DFT results

r2SCAN predicts that C on Si's site near the interface of nitrided SiO2 on the polar faces of 4H-SiC (1.1 Å into the 4H-SiC from interface 2, the C face, (000-1), of 4H-SiC against nitrided SiO2, at a site bonded to 2 C + 2 N) (remark: one site in one model; one charge is only metastable; the same calculation in HSE06 missed its lab check) has a -2/-3 trap level above the valence band edge of 4H-SiC of 3.49 eV.